When I4 Tl1 Y1 [C2/c] is calculated with DFT-r2SCAN, the volume is 47 Å³ per atom. We ran DFT-PBE on Al2 Co1 Si1 [P42/mnm] and found that its energy of formation is -0.3 eV per atom. When Pb2 S1 Se1 [R-3m] is calculated with r²SCAN+rVV10, the volume is 28 Å³ per atom. When Cu2 Rh1 [P4/nmm] is calculated with DFT-r2SCAN, the energy of formation is 0.0 eV per atom. When Ac3 As5 Zr1 [P63/m] is calculated with DFT-r2SCAN, the net moment is 0.0 μB per atom. When Al2 Au2 K1 [I4/mmm] is calculated with DFT-PBE, the volume is 23 Å³ per atom. When RbCrCl3 [I4/mcm] is calculated with r²SCAN+U+rVV10, the energy of formation is -1.8 eV per atom. We ran DFT-r2SCAN on VSi [Pnma] (no spin) and found that its energy of formation is -0.2 eV per atom. We ran a study of an altermagnet's splitting in HSE06 (with r²SCAN+rVV10's k-mesh correction) on K4 Mn2 Sb4 Ti1 [I-42m] (remark: from a coarse k-mesh) and found that its mean altermagnetic splitting in HSE06 is 0.266 eV. When C1 Mg1 O3 [P63/mmc] is calculated with r²SCAN+rVV10, the net moment is 0.0 μB per atom. When Ba1 Ga2 Se4 [Cccm] is calculated with DFT-HSE06, the calculated least direct gap is 2.92 eV. As measured, Fe1 P1 S3 (C2/m) has a density of 3.1 g/cm³ (X-ray density, X-ray diffraction). We ran DFT-r2SCAN on Fe1 P1 S3 [C2/m] and found that its density is 2.98 g/cm³ and its cohesive energy is 3.79 eV/atom. When Ba1 Mg2 O8 P2 [P321] is calculated with DFT-r2SCAN, the energy of formation is -2.9 eV per atom. When F6 Fe1 Sc1 [Imma] is calculated with r²SCAN+U, the calculated band gap is 4.2 eV. We ran DFT-PBE on Cu3 I1 S3 Ti1 [R3m] and found that its volume is 23 Å³ per atom. We ran r²SCAN+U on Cl6 Fe2 Rb1 [P3m1] and found that its energy of formation is -1.4 eV per atom. We ran HSEsol on As3 Cd3 Cs2 Fr1 [P-62m] and found that its calculated band gap is 0.4 eV. We ran DFT-r2SCAN on colquiriite-type LiCaCoF6 (no spin) and found that its energy of formation is -3.0 eV per atom. We ran DFT-HSE06 on Cl3 Cs2 I1 Pt1 [Amm2] and found that its calculated least direct gap is 3.07 eV, its density is 4.00 g/cm³ and its energy above competing phases is 4 meV/atom. When O4 Rh1 V1 [Cmmm] is calculated with DFT-PBE, the calculated band gap is 0.0 eV. We ran r²SCAN+rVV10 on As1 Mn2 Te1 Tl1 [P4/mmm] and found that its largest atomic moment is 3.99 μB, its magnetisation is 0.00 T and its lead of parallel spins over the best other order is -343 meV per magnetic atom. We ran r²SCAN+rVV10 on Br2 In1 Rb1 [Pnma] and found that its net moment is 0.0 μB per atom. When B3 Be1 Ir1 W1 [Pmc21] is calculated with DFT-r2SCAN, the density is 11.97 g/cm³, the cohesive energy is 6.44 eV/atom and the states at Fermi level is 0.16 per eV per atom. We ran DFT-HSE06 on PtIn2Cl6 [Fm-3m] and found that its calculated least direct gap is 1.73 eV.